Calculated properties

Compound & Symmetry & Case & Method & Result \\
\hline
PdTe2O5 & C2/c & (110) surface, ending in Te (out of TeO2) over O, 2 O (out of TeO2) and Te & r2SCAN+rVV10 & outer atoms move out from slab middle (Te) -0.21 Å \\
zinc diselenite & Pbcn & (001)-oriented surface, outermost layer Se, subsurface O & DFT-r2SCAN & outer atoms move out from slab middle (Se) -0.03 Å \\
Ir₂RhNb & P4/mmm & (100)-oriented surface, outermost layer half a plane of RhIr, subsurface NbIr & DFT-r2SCAN & outer atoms move out from slab middle (Rh) -0.24 Å; outer atoms move out from slab middle (Ir) -0.29 Å \\
double perovskite IrLa₂NaO₆ & - & (010)-oriented surface, outermost layer O, subsurface O and La & DFT-r2SCAN & outer atoms move out from slab middle (O) -0.34 Å \\